DFT results

| compound | symmetry | system | theory | result |
|---|---|---|---|---|
| SbCl5 | P63/mmc | - | DFT-LDA | theoretical band gap 1.1 eV |
| Ti₆AlGaN₂ | #38 | - | SevenNet-0 (machine-learned potential) | lowest optical phonon at the zone centre (negative if imaginary) 110.8 cm⁻¹ |
| Cu₃AgTiTe₄ | #23 | -2.4% biaxial strain in the (001) plane | GLLB-SC | hole mass (harmonic mean over directions) 0.777 m_e |
| NbPtCu₄ | #216 | +3.6% biaxial strain in the (001) plane | DFT (PBEsol) | density of states within about 0.2 eV of the Fermi level 0.614 states/eV per atom; energy relative to the unstrained cell 31.48 meV/atom; mean in-plane stress, positive in tension 10.48 GPa |
| Ba2CuSi2O7 | P-421m | - | PBEsol+U | net magnetic moment 0.1 μB/atom |
| MnIrZn4 | C2/m | +1% uniaxial strain along [100] | DFT (r2SCAN) | theoretical band gap 0.0 eV |
| Sc7BiO4S8 | I4mm | - | SevenNet-l3i5 (machine-learned potential) | volume 18 Å³/atom |
| BaHfP₂ | #129 | - | vdW-DF-cx | density of states within about 0.2 eV of the Fermi level 0.079 states/eV per atom |
| Li₄LuSc₃Te₈ | #12 | - | hybrid DFT (HSE06) | mean electron effective mass 0.39 m_e |
| Ga₂B₃N₅ | #8 | - | PET-MAD-S 1.6 (machine-learned potential) | elastic Debye temperature 1045 K |
| cobalt niobate | #12 | - | PBEsol+DMFT | largest lasting moment of a d shell in the paramagnet 2.907 μB; largest instantaneous moment of a d shell 2.929 μB |
| In3AlSb4 | P2/m | +1.2% shear strain between [100] and [010] | DFT (PBEsol) | mean distance to the nearest neighbour 2.913 Å; shortest distance from Al to its first shell of neighbours 2.849 Å; longest distance from Al to its first shell of neighbours 2.879 Å |
| TaNbN₂ | #156 | - | LAK | volume 13 Å³/atom |
| CaHgAs | #12 | - | HISS | theoretical band gap 0.8 eV |
| CuCl2 | - | sheet | DFT (PBEsol) | largest spin moment on one atom 0.467 μB |
| 1T-tantalum ditelluride | #164 | - | rVV10 | formation energy -0.2 eV/atom |